Ga3Al2P2Sb3 (R3m), strained +2.25% in shear between [11-20] and [1-100] by PET-OMat-S (machine-learned potential) (remark: without LO-TO splitting) -> highest optical phonon frequency at Γ 405 1/cm
SnGe3 (R-3m) by PBEsol -> cell volume per atom 25.7 Å^3/atom
BaMgAu2Sn (F222) by r2SCAN -> cell volume per atom 25.6 Å^3/atom
Li4AgAu3Se4 (C2/m), on the lattice of Li4AgAu3S4 by PBEsol -> average nearest-neighbor distance 2.402 angstrom, mean distance between the selenium site and the 6 closest atoms 2.417 angstrom
NbRuIrCo (Pmmm), +1.6% biaxial strain in the (001) plane by r2SCAN -> unit-cell parameter a 3.823 angstrom, lattice parameter b 3.854 angstrom, c 3.798 angstrom, theoretical density 13.21 g cm⁻³, average nearest-neighbor distance 2.695 angstrom, minimum distance from Nb to its nearest neighbors 2.695 angstrom
Au2BrI (P-421m), at 2 GPa by rVV10 (remark: without LO-TO splitting) -> highest optical phonon frequency at Γ 222 1/cm
AuZn5 (P-62m), P = 10 GPa by r2SCAN -> mean density of states in a window of roughly ±0.2 eV centred on E_F 0.146 states/eV per atom
KLaTi2O6 (C2/m), +1% uniaxial deformation along [010] by r2SCAN (remark: without LO-TO splitting) -> highest optical phonon frequency at Γ 836 1/cm
Ti2SiSn (I-4m2) by PBEsol -> orientation-averaged ρλ product 12.65 10⁻¹⁶ Ω m², product of resistivity and electron mean free path in the ab plane 13.17 10⁻¹⁶ Ω m², c-axis resistivity scaling figure of merit (ρ_0λ) 11.74 10⁻¹⁶ Ω m², isotropic Poisson ratio (VRH) 0.274, polycrystalline P-wave velocity 6.051 km s⁻¹, aggregate shear-wave velocity V_S 3.376 km s⁻¹
Ga4AlN4As (I-4m2), P = 10 GPa by r2SCAN -> cell volume per atom 12.3 Å^3/atom
RuCo2Ag (P3m1), P = 3 GPa by PBEsol+DMFT -> largest screened d-shell local moment in the paramagnetic phase 1.063 μ_B, largest instantaneous d-shell magnetic moment 1.715 μ_B, quasiparticle mass enhancement 1/Z 2.377
CuAl5 (P-1), on the lattice of AgAl5 by optB86b-vdW -> mean density of states in a window of roughly ±0.2 eV centred on E_F 0.370 states/eV per atom
InFBrI (R3m) by r2SCAN+D3(BJ) -> calculated E_gap 1.16 eV
NbVAu2 (P4/mmm), +1.5% biaxial strain in the (110) plane by optPBE-vdW (remark: without LO-TO splitting) -> highest optical phonon frequency at Γ 186 1/cm
Fe2AlSi2 (P-3m1) by r2SCAN -> mean density of states in a window of roughly ±0.2 eV centred on E_F 0.855 states/eV per atom
MoZnAl2 (I-4m2) by PBEsol (remark: doubtful: the average over energy may be far from the value at the Fermi level itself, and can even change the other way) -> mean density of states in a window of roughly ±0.2 eV centred on E_F 0.139 states/eV per atom